Computed values

Q: What does r2SCAN give for ZnCr2TeSe3 in R-3m (metal: Zn)?
A: The onset voltage of reduction relative to zinc is 0.23 V, the Q_red (first step, Zn uptake) is 35 mAh/g, the Vox vs. Zn is 0.58 V and the first-step Zn extraction capacity is 35 mAh/g.